First-principles data

| Formula | Symmetry | Case | Functional | Remark | Result |
|---|---|---|---|---|---|
| AgRe | Cmmm, No. 65 | - | GGA-PBE | - | ρ 15.15 g/cm³; ⟨d_NN⟩ 2.652 Å; a 3.030 Å; cell length b 4.354 Å; cell parameter along the c axis 4.885 Å; mean bond length between the Re site and its 14 nearest neighbours 2.947 Å |
| ordered Sn₀.₇₅Ge₀.₂₅O₂ | C2/m, No. 12 | biaxially strained by +4.5% in the (010) plane | PET-OMat-S (machine-learned potential) | - | volume 12.7 Å3/atom |
| SnSSe | - | sheet, ε_biax = +2% in plane | HSE06@PBE | - | calculated E_g 1.78 eV |
| α-lithium metagallate | R3̄m, No. 166 | under uniaxial strain of -0.5% in the [0001] direction | PET-OMat-S (machine-learned potential) | - | minimum optical phonon frequency ω_min at the Γ point (imaginary modes negative) 183.5 cm^-1 |
| ScGe₂SbTe₅ | P3m1, No. 156 | - | DFT-LDA | - | electron band mass 0.37 m_e |
| ordered Hf₀.₅Zr₀.₅O₂ | Cmmm, No. 65 | - | GGA-PBEsol | - | volume 12.5 Å3/atom |
| MnFe3Ni4 | P2/m | -0.75% biaxial strain in the (001) plane | GGA-PBEsol | - | density of states within about 0.2 eV of the Fermi energy 0.947 states/eV per atom; spin polarization P close to the Fermi level 16.44 %; highest spin moment of any atom 2.478 μ_B; strain energy per atom 1.780 meV per atom; average in-plane stress (σ_xx + σ_yy)/2 (tensile > 0) -3.279 GPa |
| Si₄Ge₂CSn | P3m1, No. 156 | P3m1 ordering, 27% unlike pairs | GGA-PBE | - | ΔH_f 0.36 eV atom⁻¹ |
| TaWSe₃Te | P3m1, No. 156 | - | LDA (VWN) | - | density of states within about 0.2 eV of the Fermi energy 0.644 states/eV per atom |
| MoW₄Nb₃ | Cmm2, No. 35 | biaxially strained by -1% in the (001) plane | GGA-PBE | - | longest W bond length in the first coordination shell 3.237 Å; relative change in the (001) interplanar spacing 1.015 % |
| lonsdaleite-type elemental tin | - | - | rSCAN | doubtful | density of states within about 0.2 eV of the Fermi energy 0.023 states/eV per atom |
| manganese(II) aluminate spinel | Fd3̄m, No. 227 | ε_biax = -2.4% in the (001) plane, all other strains zero | r²SCAN | - | ⟨d_NN⟩ 1.900 Å; shortest Al nearest-neighbour distance 1.889 Å; longest Al bond length in the first coordination shell 1.906 Å |
| cesium dichloroiodate | R3̄m, No. 166 | - | GW (G0W0 from LDA) | - | calculated lowest direct bandgap 4.428 eV |
| Ni3Au | Imm2 | +1.5% biaxial strain in the (010) plane | GGA-PBEsol | - | calculated E_g 0.00 eV |
| BiSbSeTe₂ | C2/m, No. 12 | biaxially strained by +3% in the (100) plane | PET-MAD-S 1.6+D3(BJ) (machine-learned potential) | - | volume 32.7 Å3/atom |
| SbB₃N₄ | Pmm2, No. 25 | - | DFT-LDA | doubtful: it includes the strain energy of another functional's geometry | ΔH_f -0.18 eV atom⁻¹ |
| IrTiGe₂ | Pmn2₁, No. 31 | at the lattice parameters of TiNiGe₂ | AM05 | - | density of states within about 0.2 eV of the Fermi energy 0.512 states/eV per atom |
| K₂Be₂AsBi | P6̄m2, No. 187 | - | SCAN | - | volume 25.9 Å3/atom |
| TaScCl₈ | P2, No. 3 | [010]–[100] shear strain: +2.25% | GLLB-SC | - | electron band mass 3.26 m_e |
| Zr₃TaSi₃Ge | Pm, No. 6 | - | vdW-DF-cx | - | calculated E_g 0.00 eV |
| ordered Hf₀.₅Zr₀.₅SiO₄ | I4̄m2, No. 119 | under 6 GPa pressure | MACE-MPA-0 (machine-learned potential) | - | minimum optical phonon frequency ω_min at the Γ point (imaginary modes negative) 130.0 cm^-1 |
| ordered In₀.₈Ga₀.₂Sb | Imm2, No. 44 | under uniaxial strain of +2.4% in the [001] direction, other dimensions fixed | r²SCAN | - | ⟨d_NN⟩ 2.789 Å; shortest Ga nearest-neighbour distance 2.688 Å; longest Ga bond length in the first coordination shell 2.741 Å |
| ordered Sn₀.₅Si₀.₅C | P6₃mc, No. 186 | [11̄00]–[0001] shear strain: +3% | GGA-PBE | - | ⟨d_NN⟩ 1.964 Å; shortest C nearest-neighbour distance 1.872 Å; longest C bond length in the first coordination shell 2.213 Å |
| NiCoNbSi₂ | I4̄m2, No. 119 | - | GGA-PBEsol | - | density of states within about 0.2 eV of the Fermi energy 0.666 states/eV per atom; spin polarization P close to the Fermi level 13.24 %; highest spin moment of any atom 0.156 μ_B |